Compound	Symmetry	Case	Theory	Remark	Result
AlB2-type yttrium diboride	-	W on the Y site, substitution level 1/18	hybrid DFT (HSE06)	-	average DOS within approximately ±0.4 eV of the Fermi level 0.222 states/eV per atom
SrIr2Ge2	I4/mmm	(100) surface, 4.2 Å film	rVV10	doubtful	average DOS within approximately ±0.2 eV of the Fermi level 0.554 states/eV per atom
Sb3Se2	R-3m, No. 166	-	HSE06+D3(BJ)	-	average DOS within approximately ±0.4 eV of the Fermi level 0.426 states/eV per atom
Ru6CoAg	P4/mmm, No. 123	Zn on the Ag site, substitution level 1/4	DFT (LDA)	doubtful: it includes the strain energy of another functional's geometry	substitution energy E_sub -1.32 eV
In2Ga5As2Sb5	Imm2, No. 44	P on the As site, substitution level 1/4	HSE12s+SOC	-	calculated widest band gap in the vicinity of the Fermi level 0.223 eV; calculated gap between the highest occupied and lowest unoccupied levels 0.223 eV
Y2SSeH2	P-3m1, No. 164	-	SG4	-	me* 0.28 mₑ
Y2Al	Pnma	(001) surface, 9.4 Å film	optB88-vdW	-	average DOS within approximately ±0.2 eV of the Fermi level 1.176 states/eV per atom
PtAg8	I4/mmm, No. 139	-	BEEF-vdW	-	average DOS within approximately ±0.4 eV of the Fermi level 0.232 states/eV per atom
Sc5Co	C2/m, No. 12	-	PET-OMat-S (machine-learned potential)	-	Hill-averaged shear modulus GH 29.69 GPa; E_VRH 75.95 GPa; ν (Hill average) 0.279; longitudinal wave speed cL in a polycrystal 5.163 km s⁻¹; aggregate shear-wave velocity VS 2.858 km s⁻¹; Debye temperature from elastic constants 340.4 K
lithium azide	R-3m, No. 166	(11-20) facet, 4.9 Å slab	TM	doubtful: it includes the strain energy of another functional's geometry	surface energy 0.30 J/m²
Ag5Cu2	I4/mmm	-	r²SCAN+D4	-	average DOS within approximately ±0.4 eV of the Fermi level 0.270 states/eV per atom
CoFCl	-	neutral Cl vacancy in a sheet, periodic cell with 36 atoms	HISS	doubtful	VBM depth below vacuum 5.29 eV